crystal; space group; functional; remark; formation energy from the elements [eV atom⁻¹]
Rb3K2LiBi2; R-3m; mBEEF; -; -0.4
PbCd4Te5; Imm2; MS2; doubtful: it includes the strain energy of another functional's geometry; -0.3
La6Ni4N6Sb3P; Amm2; r²SCAN+rVV10; doubtful: it includes the strain energy of another functional's geometry; -1.1
SnCd3S4; I-42m; r²SCAN; -; -0.6
Rh2Ni; Pmmn; r²SCAN; -; 0.0
La2Ir3Ni; R-3m; N12; -; -0.7
SrAuP; Pmmm; MACE-MPA-0 (machine-learned potential); -; -0.8
Ti3TaSn2; P-3m1; GGA-PBEsol; -; -0.4
Na3YCl6; R-3; r²SCAN; -; -2.3
Al6PAs3Sb2; Pm; HSE06; doubtful: it includes the strain energy of another functional's geometry; -0.5
LaCe2In2; Imm2; PET-OMat-S (machine-learned potential); -; -0.3
Zr3TaSe8; C2/m; r²SCAN+D3(BJ)-ATM; -; -1.4
Cs2NiPdC4N4Br2; I4/mmm; r²SCAN; -; -0.5
Sc6TeSSe; Cm; GGA-PBEsol; -; -1.0
CeHg3; P63/mmc; MACE-MPA-0 (machine-learned potential); -; -0.3
BaCaRh6Ge4; P6/mmm; SCAN; doubtful: it includes the strain energy of another functional's geometry; -0.8
TlInCl6; C2; rev-vdW-DF2; -; -1.0
Zr2ZnAl; I4/mmm; PET-OMat-S (machine-learned potential); -; -0.3
Pb4SnS2Se3; Cm; r²SCAN; -; -0.6
Cs2Na2Mg3CdSb4; Cm; r²SCAN; -; -0.6
HfTi2ZrO8; I-4; revTPSS; doubtful: it includes the strain energy of another functional's geometry; -3.3
MnIr2Al3; P4/mmm; HSE06; doubtful: it includes the strain energy of another functional's geometry; -0.8
SiSn; Pmna; r²SCAN; -; 0.1
AgCu15Al4; P4/mmm; r²SCAN; -; -0.1